Calculated properties

compound & system & theory & remark & result \\
\hline
interstitial O in a non-crystalline In-Ga-Zn mixed oxide (In:Ga:Zn = 4:1:1 by moles of metal) & site that forms a peroxide in charge state 0, with O–In bond lengths of 2.15 and 2.37 Å for one O and 2.15, 2.28 and 2.38 Å for the other & HSE06 & a learned potential made the glass; not checked against measurements, and a related check on crystals missed; a single hole may be bound too weakly; one site in one model & (0/-1) defect level below the bottom of the conduction band -0.07 eV; (-1/-2) defect level below the bottom of the conduction band 0.91 eV; (0/-1) defect level above the top of the valence band 2.24 eV; (-1/-2) defect level above the top of the valence band 1.27 eV \\
F on O's site in amorphous InGaZnO4 of low density (5.53 g/cm³) & at an O site originally bonded to Ga at 1.86 Å, Zn at 1.96 Å, In at 2.11 Å & HSE06 (relaxed in HSE06) & a learned potential made the glass; not checked against measurements; one site in one model; includes a lasting rearrangement of the glass & (+1/-1) defect level below the bottom of the conduction band -0.23 eV \\
one N atom replacing one O atom in amorphous In-Ga-Zn oxide (In:Ga:Zn atomic ratio 1:4:1) & at an O site with original Ga–O bond lengths of 1.88, 1.89 and 2.00 Å & DD-PBE0 & a learned potential made the glass; not checked against measurements, and a related check on crystals missed; one site in one model; may include the glass's own relaxation; includes a lasting rearrangement of the glass & (+1/-1) defect level below the bottom of the conduction band 1.97 eV; (+1/-1) defect level above the top of the valence band 2.19 eV \\
amorphous gallium zinc oxide (1:5 Ga:Zn) with one O replaced by N & at an O position whose bonds measured 1.80 and 1.82 Å to Ga and 1.96 Å to Zn before the defect was introduced & r²SCAN & a learned potential made the glass; not checked against measurements, and a related check on crystals missed; a single hole may be bound too weakly; one site in one model; includes a lasting rearrangement of the glass; the holes would rather be in the valence band & (+1/0) defect level below the bottom of the conduction band 1.52 eV; (+1/0) defect level above the top of the valence band -0.14 eV \\
F_O in a-Ga2O3 & at an O site with original Ga–O bond lengths of 1.83, 1.91 and 1.92 Å & HSE06 (relaxed in HSE06) & a learned potential made the glass; not checked against measurements; one site in one model; the ion has left its site, so it's more like an interstitial near a neutral vacancy & (+1/-1) defect level below the bottom of the conduction band 0.12 eV \\
peroxo defect of charge +2 arising from hole self-trapping in noncrystalline In-Ga oxide (In:Ga molar ratio 1:1) & located within a few Å of an O atom contributing to the VBM, whose bonds were originally 1.85 Å to Ga and 2.02 and 2.22 Å to In & r²SCAN & a learned potential made the glass; not checked against measurements, and a related check on crystals missed; one site in one model & (+2/0) defect level below the bottom of the conduction band 1.30 eV; (+2/0) defect level above the top of the valence band 0.27 eV \\
interstitial O in a non-crystalline In-Ga-Zn mixed oxide (In:Ga:Zn = 2:3:1 by moles of metal) & site relaxing to an O–O peroxide dimer in the 0 charge state, with neighbors Ga at 1.97 Å and In at 2.33 and 2.58 Å on one end, In at 2.29 and 2.43 Å on the other & DD-PBE0 & a learned potential made the glass; not checked against measurements, and a related check on crystals missed; one site in one model & (0/-2) defect level below the bottom of the conduction band 1.70 eV; (0/-2) defect level above the top of the valence band 2.14 eV \\
interstitial H in amorphous In-Ga-Zn oxide (In:Ga:Zn = 1:3:6) & 154-atom sample no. 6 & HSE06 (relaxed in HSE06) & a learned potential made the glass; not checked against measurements; the RPA puts such levels lower in energy & level depth E_C − ε(+1/-1) with each charge at its own most stable site (charge -1 limited to the hydride form) -0.58 eV; +1/-1 transition level depth below the conduction band edge, from the global-minimum site of each charge state -0.25 eV \\
interstitial O in amorphous In-Ga-Zn oxide (In:Ga:Zn = 10:1:1) & at a site where it rests at charge 0 as a peroxide ion, with O bonded to In at 2.24 Å, Ga at 2.26 Å, In at 2.27 Å, and O bonded to In at 2.14 Å, In at 2.29 Å & DD-PBE0 & a learned potential made the glass; not checked against measurements, and a related check on crystals missed; a single hole may be bound too weakly; one site in one model & (0/-1) defect level below the bottom of the conduction band 0.44 eV; (-1/-2) defect level below the bottom of the conduction band 1.12 eV; (0/-1) defect level above the top of the valence band 2.27 eV; (-1/-2) defect level above the top of the valence band 1.60 eV \\
one N atom replacing one O atom in amorphous In-Ga-Zn oxide (In:Ga:Zn atomic ratio 1:2:1) & at an O position whose bonds measured 1.87 and 1.91 Å to Zn and 1.99 Å to In before the defect was introduced & HSE06 & a learned potential made the glass; not checked against measurements, and a related check on crystals missed; a single hole may be bound too weakly; one site in one model; includes a lasting rearrangement of the glass & (+1/0) defect level below the bottom of the conduction band 1.01 eV; (0/-1) defect level below the bottom of the conduction band 0.76 eV; (+1/0) defect level above the top of the valence band 1.85 eV; (0/-1) defect level above the top of the valence band 2.10 eV \\
interstitial O in a non-crystalline In-Ga-Zn mixed oxide (In:Ga:Zn = 3:1:2 by moles of metal) & site relaxing to an O–O peroxide dimer in the 0 charge state, with neighbors Zn at 2.16 Å and In at 2.21 and 2.40 Å on one end, In at 2.12 and 2.25 Å on the other & r²SCAN & a learned potential made the glass; not checked against measurements, and a related check on crystals missed; the RPA puts such levels lower in energy; one site in one model; includes a lasting rearrangement of the glass & (0/-2) defect level below the bottom of the conduction band 0.74 eV \\
a-In-Zn-O (In:Zn = 1:1) containing an O_i defect & site with a peroxide configuration at q = 0, one O bonded to two In (2.16, 2.16 Å), the other to Zn (2.01 Å) and In (2.23 Å) & HSE06 & a learned potential made the glass; not checked against measurements, and a related check on crystals missed; a single hole may be bound too weakly; one site in one model & (0/-1) defect level below the bottom of the conduction band -0.14 eV; (-1/-2) defect level below the bottom of the conduction band 1.13 eV; (0/-1) defect level above the top of the valence band 2.23 eV; (-1/-2) defect level above the top of the valence band 0.97 eV \\